At the r2SCAN+rVV10 level, an As atom (bonded to 3 H, and to Si of the surface) of intact adsorbed AsH3 on adsorbate-free β-Si3N4(0001) (surface concentration Γ = 0.67 nm⁻²) (remark: the surface is metastable, as it has a lower form; at best metastable, as a reacted form is lower) shows a smallest bond length d(As–H) of 1.48 angstrom, a largest bonded As–H distance of 1.51 angstrom, a d(As–Si_surf) of 2.43 angstrom and a vertical distance above the highest heavy atom of the adsorbate-free surface of 1.6 angstrom.